compound	system	functional	Wiberg bond order, Ti–carboxyl O (minimum)	highest Ti–O(carboxyl) Wiberg bond order
[Ti(C2O4)3]²⁻ in aqueous solution	distorted octahedral, singlet, ligand bound by 6 carboxyl O; ligand, in any protonation state: oxalate	ωB97M-V/SMD//B3LYP-D4 with no outer waters	0.58	0.59